Computed values

Formula  Space group  System  Theory  Remark  Result
MgSc3Pt2  Pmc21  Zr substituting for Sc (site 1 of 3), 1 in 12  HSE06  -  ΔE_sub 0.34 eV
PoSe3  Im-3m  (001) surface, 17.6 Å film  r²SCAN+SOC  doubtful: it includes the strain energy of another functional's geometry  surface energy σ 0.10 J m-2
Sn2Si3C2Ge3  C2  In substituting for Sn, 1 in 6  PBEsol  -  DOS within ~0.4 eV of E_F 0.215 states/eV per atom
tetragonal scheelite BiVO₄  I4₁/a  Pt replacing vanadium (Pt_V), 1 in 4  PBEsol  -  ΔE_sub 9.60 eV
Hf3ZrRh2  P4/mmm  (110) surface, 6.9 Å film  PBEsol  -  surface energy σ 1.84 J m-2
Ti₃WCo₂  P4/mmm  neutral Ti vacancy (VTi) (14-fold site), 24-atom cell, from the pure elements  r2SCAN  -  formation enthalpy 3.52 eV
W₃OsS₄  P-1  -  HSE06  -  volume per atom 16.0 Å3/atom
La4Y4BiSb3  I4mm  -  PBEsol  -  bulk modulus K 60 GPa
PbS₂  Pa-3  -  WC  -  calculated energy gap 0.76 eV
Co3B  I-42m  -  r2SCAN  -  formation energy -0.13 eV atom⁻¹
AgGaTe2  P-4m2  Mg substituting for Ag, 1 in 8  PBEsol  -  ΔE_sub -0.96 eV
Ga₄PAs₃  Cm  Te replacing As (TeAs) (site 6 of 6), 1 in 12  HSE06  doubtful  ΔE_sub 1.41 eV